Au(NO3)3 (Fmm2) (no spin) was studied in r2SCAN+rVV10, where its atomic volume equals 15.0 Å^3/atom. Within r2SCAN, V₄Mo₉N₁₄ (P6₃/m, hexagonal) is found to have a formation energy from the elements of -0.76 eV atom⁻¹. Within PBEsol+DMFT at 600 K with a fixed double counting, paramagnetic, MgCoN (P4₂/mmc, tetragonal) (double counting: fixed, bands: pbesol, kelvin: 600) is found to have a paramagnetic DMFT band gap of 0.0 eV, an effective mass enhancement from dynamical mean-field theory of 3.19, a γ per formula unit (DMFT) of 21.7 mJ/(mol K²), a largest dynamically screened local magnetic moment along a single axis in the paramagnetic phase (DMFT) of 1.05 μB and a largest equal-time local moment along one axis in DMFT of 1.67 μB. Within r2SCAN, Mn₂Ir₃Al₂ (I4/mmm, tetragonal) is found to have an atomic volume of 13.7 Å^3/atom.